First-principles data

Formula  System  Theory  Remark  Result
t-ZrO2:Be (P42/nmc) with 9.38% Be on the cation sublattice and 4.69% charge-compensating V_O on the O sublattice  fully relaxed, single Zr29Be3O61 SQS  r²SCAN+rVV10  the tetragonal cell is distorted, and is tetragonal only on average  effective coordination number of Be 3.5; mean bond length of Be 1.604 Å; effective coordination number of Zr 6.5; mean bond length of Zr 2.139 Å; effective coordination number of O 3.1; mean bond length of O 2.068 Å
Be-doped Pbcn HfO2 (3.12 cat.% Be) with compensating O vacancies on 1.56% of O sites  fully relaxed, single Hf31BeO63 SQS  r²SCAN+rVV10  -  effective coordination number of Be 3.0; mean bond length of Be 1.571 Å; effective coordination number of Hf 5.8; mean bond length of Hf 2.077 Å; effective coordination number of O 2.8; mean bond length of O 2.054 Å
Be-alloyed rock-salt MgO containing 1 Be in place of Mg per 16 formula units  (001)-oriented film under -1% biaxial strain, space group Cm  r²SCAN+rVV10  not checked against measurements  effective coordination number of Be 3; largest displacement of Be from its ideal site 0.54 Å; largest displacement of O from its ideal site 0.14 Å
t-ZrO2:Be (P42/nmc) with 3.12% Be on the cation sublattice and 1.56% charge-compensating V_O on the O sublattice  εxx = εyy = +2% referred to the polar phase's (111) plane, this phase's own lowest-energy orientation, one SQS realization, Zr31BeO63  r²SCAN+rVV10  the tetragonal cell is distorted, and is tetragonal only on average  effective coordination number of Be 3.8; mean bond length of Be 1.660 Å; effective coordination number of Zr 6.4; mean bond length of Zr 2.145 Å; effective coordination number of O 3.2; mean bond length of O 2.120 Å